Computed values

Within PBEsol, Ta2WCN2 (P3m1) is found to have a softest optical mode frequency at q = 0 (negative if unstable) of 130.5 1/cm.
Ba (Im-3m) (-1.2% uniaxial strain along [111]) was studied in r2SCAN, where its electronic density of states near the Fermi level (within about 0.2 eV) equals 1.236 states/eV per atom, its mean carrier speed at the Fermi energy equals 3.964 10⁵ m/s, its directionally averaged bare plasma frequency equals 2.894 eV, its ab-plane unscreened plasma frequency equals 2.906 eV, its ħω_p,c equals 2.869 eV and its (ρλ)_avg over directions equals 25.76 10⁻¹⁶ Ω m².
MgSnO2 (P-4m2) was studied in PBEsol, where its D_calc equals 4.757 g/cm3, its average nearest-neighbour interatomic distance equals 2.084 Å, its a-axis lattice constant equals 3.408 Å, its c-axis length equals 5.260 Å and its average distance from the Sn site to its 4 nearest neighbors equals 2.318 Å.
Within PBEsol, Ba2MgWS6 (Fm-3m) is found to have a softest optical mode frequency at q = 0 (negative if unstable) of -88.04 1/cm.